Computed values

a-In-Ga-Zn-O (In:Ga:Zn = 3:2:1) containing an H_i defect, 174-atom supercell, sample 1; r²SCAN (remark: a learned potential made the glass; not checked against measurements); mean energy over all O sites, relative to the most stable form found (charge +1): 0.81 eV; standard deviation of the energy over all O sites (charge +1): 0.41 eV
interstitial H in amorphous Ga2O3, 180-atom sample no. 7; r²SCAN (remark: a learned potential made the glass; not checked against measurements); mean energy over all O sites, relative to the most stable form found (charge +1): 0.86 eV; standard deviation of the energy over all O sites (charge +1): 0.40 eV
hydrogen interstitial (H_i) in amorphous In-Ga oxide with In:Ga = 3:1, 180-atom supercell, sample 3; r²SCAN (remark: a learned potential made the glass; not checked against measurements); mean energy over all O sites, relative to the most stable form found (charge +1): 0.86 eV; standard deviation of the energy over all O sites (charge +1): 0.40 eV
a-In-Ga-Zn-O (In:Ga:Zn = 1:1:4) containing an H_i defect, 156-atom supercell, sample 2; r²SCAN (remark: a learned potential made the glass; not checked against measurements); mean energy over all O sites, relative to the most stable form found (charge +1): 0.92 eV; standard deviation of the energy over all O sites (charge +1): 0.44 eV
V_O in low-density a-InGaZnO4 (5.24 g/cm³), 168-atom supercell, sample 8; r²SCAN (remark: a learned potential made the glass; not checked against measurements); mean energy over all O sites, relative to the most stable form found (charge +2, each only locally relaxed): 1.87 eV; standard deviation of the energy over all O sites (charge +2, each only locally relaxed): 0.75 eV
oxygen vacancy (V_O) in amorphous indium zinc oxide with In:Zn = 2:1, 168-atom supercell, sample 5; r²SCAN (remark: a learned potential made the glass; not checked against measurements); mean energy over all O sites, relative to the most stable form found (charge +2, each only locally relaxed): 1.41 eV; standard deviation of the energy over all O sites (charge +2, each only locally relaxed): 0.61 eV
oxygen vacancy (V_O) in amorphous indium gallium oxide with In:Ga = 2:1, 180-atom supercell, sample 7; r²SCAN (remark: a learned potential made the glass; not checked against measurements); mean energy over all O sites, relative to the most stable form found (charge +2, each only locally relaxed): 1.47 eV; standard deviation of the energy over all O sites (charge +2, each only locally relaxed): 0.75 eV
H interstitial in amorphous In2O3, 180-atom supercell, sample 3; r²SCAN (remark: a learned potential made the glass; not checked against measurements); mean energy over all O sites, relative to the most stable form found (charge +1): 0.93 eV; standard deviation of the energy over all O sites (charge +1): 0.41 eV
oxygen vacancy in amorphous In–Ga–Zn–O (In:Ga:Zn = 3:1:2), 168-atom supercell, sample 4; r²SCAN (remark: a learned potential made the glass; not checked against measurements); mean energy over all O sites, relative to the most stable form found (charge +2, each only locally relaxed): 1.55 eV; standard deviation of the energy over all O sites (charge +2, each only locally relaxed): 0.51 eV
interstitial H in amorphous In-Ga-Zn oxide (In:Ga:Zn = 2:1:1), 171-atom sample no. 8; r²SCAN (remark: a learned potential made the glass; not checked against measurements); mean energy over all O sites, relative to the most stable form found (charge +1): 1.15 eV; standard deviation of the energy over all O sites (charge +1): 0.40 eV
oxygen vacancy (V_O) in amorphous indium zinc oxide with In:Zn = 1:5, 150-atom supercell, sample 3; r²SCAN (remark: a learned potential made the glass; not checked against measurements); mean energy over all O sites, relative to the most stable form found (charge +2, each only locally relaxed): 1.64 eV; standard deviation of the energy over all O sites (charge +2, each only locally relaxed): 0.63 eV
oxygen vacancy in amorphous In–Ga–Zn–O (In:Ga:Zn = 1:2:1), 171-atom supercell, sample 6; r²SCAN (remark: a learned potential made the glass; not checked against measurements); mean energy over all O sites, relative to the most stable form found (charge +2, each only locally relaxed): 1.98 eV; standard deviation of the energy over all O sites (charge +2, each only locally relaxed): 0.77 eV
hydrogen interstitial (H_i) in amorphous In-Ga oxide with In:Ga = 1:2, 180-atom supercell, sample 3; r²SCAN (remark: a learned potential made the glass; not checked against measurements); mean energy over all O sites, relative to the most stable form found (charge +1): 0.82 eV; standard deviation of the energy over all O sites (charge +1): 0.40 eV
a-In-Ga-Zn-O (In:Ga:Zn = 1:3:6) containing an H_i defect, 154-atom supercell, sample 3; r²SCAN (remark: a learned potential made the glass; not checked against measurements); mean energy over all O sites, relative to the most stable form found (charge +1): 0.76 eV; standard deviation of the energy over all O sites (charge +1): 0.37 eV
oxygen vacancy (V_O) in amorphous gallium zinc oxide with Ga:Zn = 5:1, 174-atom supercell, sample 8; r²SCAN (remark: a learned potential made the glass; not checked against measurements); mean energy over all O sites, relative to the most stable form found (charge +2, each only locally relaxed): 2.15 eV; standard deviation of the energy over all O sites (charge +2, each only locally relaxed): 0.87 eV